DFT results

## RhCl(PF3)2* + B* → Rh(PF3)2* + BCl* on Rh(211) predosed to 11.2 B per nm², 1.78 nm² surface supercell
rev-vdW-DF2 results
Rh-Cl separation at the saddle point for the dissociating bond: 2.78 angstrom
forming Cl-B bond distance at the TS: 2.54 angstrom
magnitude of the imaginary frequency at the transition state in the rigid-slab approximation: 119 cm^-1
net QTAIM charge on the adsorbate in the transition state: -0.20 e
zero-point vibrational energy correction to the forward reaction barrier: -0.04 eV